Computed values

Compound; Space group; Functional; Result
MnFe3; I4/mmm; r2SCAN; "μ_0M_s 2.71 T; electron spin polarisation at εF -62 %"
Li2EuGeO2S2; C2; r2SCAN; μ_0M_s 0.61 T
EuAgTiO4; Pbcm; r2SCAN; "μ_0M_s 0.78 T; electron spin polarisation at εF 100 %"
CCo₆Ti₂; Fm3̄m, no. 225; r2SCAN; "μ_0M_s 0.25 T; electron spin polarisation at εF -86 %"
Cl₆KLi₂U; C2/c, no. 15; r²SCAN+U; μ_0M_s 0.11 T
Sc₆SiTe₅; C2/m, no. 12; r2SCAN; "μ_0M_s 0.038 T; electron spin polarisation at εF 2 %"
Co₃Ni; I4/mmm, no. 139; r2SCAN; "μ_0M_s 1.70 T; electron spin polarisation at εF -61 %"
FeTa₆V; I4/mmm, no. 139; r2SCAN; "μ_0M_s 0.11 T; electron spin polarisation at εF -19 %"
(NH₄)₂Co(SO₄)₂·6H₂O; P2₁/c, no. 14; r²SCAN+U+rVV10; μ_0M_s 0.11 T
cobalt fluoroborate; C2/c, no. 15; r²SCAN+U+rVV10; μ_0M_s 0.28 T
Br₆In₂Pa; P2₁/c, no. 14; r²SCAN+rVV10; μ_0M_s 0.037 T
Ag6CuF8; C2/m; r²SCAN+U; μ_0M_s 0.055 T
Cr₃Ni₅; Cmmm, no. 65; r2SCAN; "μ_0M_s 0.56 T; electron spin polarisation at εF 32 %"
InNiRhSc; F4̄3m, no. 216; r2SCAN; "μ_0M_s 0.10 T; electron spin polarisation at εF -27 %"
Fe₃Mn₂O₂₄P₆W; R3, no. 146; r²SCAN+U; μ_0M_s 0.10 T
CeCl₆MgTl; P3̄1c, no. 163; r²SCAN+U; μ_0M_s 0.041 T
CuF₆K₂Ni; P4/mmm, no. 123; r²SCAN+U; "μ_0M_s 0.090 T; electron spin polarisation at εF 100 %"
Ag₄CuO₈Pd₃; C2/m, no. 12; r2SCAN; "μ_0M_s 0.026 T; electron spin polarisation at εF -21 %"
CrNi₅; Cmmm, no. 65; r2SCAN; "μ_0M_s 0.91 T; electron spin polarisation at εF 11 %"
Ba₂IrNi; R3m, no. 160; r²SCAN+rVV10; "μ_0M_s 0.058 T; electron spin polarisation at εF 35 %"
EuF₆V; R3̄, no. 148; r²SCAN+U; "μ_0M_s 0.75 T; electron spin polarisation at εF 100 %"
AcNiO₆Re; P312, no. 149; r²SCAN+U; μ_0M_s 0.19 T
CoO₆PbRu; P312, no. 149; r²SCAN+U; "μ_0M_s 0.34 T; electron spin polarisation at εF 49 %"
CaO₈PuSe₂; P1̄, no. 2; r2SCAN; μ_0M_s 0.13 T